{"compound": "Ag5Sn", "space_group": "C2", "method": "DFT-r2SCAN", "density of states N(E) averaged over approximately EF ± 0.2 eV [states/eV per atom]": 0.276}
{"compound": "orthorhombic Ti₃Ag₅", "space_group": "Amm2, no. 38", "method": "PBEsol+DMFT", "highest long-lived on-site d-electron moment in the paramagnetic (PM) phase [Bohr magnetons]": 1.101, "highest instantaneous on-site magnetic moment of the d electrons [Bohr magnetons]": 1.915, "quasiparticle mass enhancement factor m*/mb": 1.927}